First-principles data

Within r2SCAN, Sr5CaGeO8 (space group Immm) is found to have a static dielectric constant of 15.
Ir2SbAsSe2 (space group P21) (-2.25% uniaxial strain along [001], other dimensions held) was studied in r2SCAN, where its static dielectric constant equals 20.